DFT results

compound; symmetry; system; functional; remark; ⁶⁹Ga quadrupole coupling constant [MHz]; spin-up minus spin-down electron count in the atom's Voronoi cell [electrons]
wurtzite gallium nitride; P63mc, No. 186; P_{N}-Li_{Ga}, charge +1, spin 1/2, about C1 symmetry, nucleus: Ga with 4 N at 1.92 to 2.00 Å, 3.03 Å from the atom with the most spin; r2SCAN on HSE06 geometries; this charge is never the stable one; 20.7; 0.002
monoclinic gallium oxide; -; Mg_{Ga}-Fe_{Ga}, charge +1, spin 3/2, on the Ga site with 6 O at a mean 2.00 Å and the Ga site with 6 O at a mean 2.00 Å, about C1 symmetry, nucleus: Ga with 6 O at 1.92 to 2.12 Å, 3.09 Å from the atom with the most spin; PBEsol on HSE06 geometries; the ground state is unsure; 16.8; 0.003